We ran rev-vdW-DF2 on MoOBr3 adsorbed on Mo(110) already carrying 8.0 O adatoms per square nanometre (1.12 nm² cell) (remark: the layer rearranges into a higher form than its reference, and a lower one may exist) and found that its shortest Mo_ads–Mo_surf distance is 2.52 Å, its shortest Br–Mo bond length between adsorbate and surface is 2.71 Å, its shortest O–Mo bond length between adsorbate and surface is 2.07 Å, its longest intra-adsorbate Mo-Br bond length is 2.71 Å and its Mo–O bond length in the adsorbate is 2.12 Å.
When Mo(NH3)(PF3)(ads) on β-Mo2N(001) (Mo/N-term.) is calculated with rev-vdW-DF2 (remark: some starts fell apart, so it may be short-lived), the shortest Mo_ads–Mo_surf distance is 2.42 Å, the shortest Mo–N bond length between adsorbate and surface is 2.52 Å, the shortest P–Mo bond length between adsorbate and surface is 3.13 Å, the Mo–P bond length in the adsorbate is 2.30 Å, the longest intra-adsorbate F-P bond length is 1.63 Å and the Mo–N bond length in the adsorbate is 2.23 Å.